According to LAK on r2SCAN geometries, the F-43m CdTe host with chlorine incorporated at 1.56% of the tellurium lattice positions (2.3×10²⁰ cm⁻³) (non-SOC calculation, ordered array of charge-neutral dopants, undoped r2SCAN+rVV10 cell parameters) (remark: the same calculation in HSE06 missed its lab check) has a Fermi level above the valence band edge of 2.020 eV, a rise of the absorption edge of 0.683 eV, an optical effective mass of the electrons of 0.300 m_e and a unscreened plasma energy of 1.02 eV.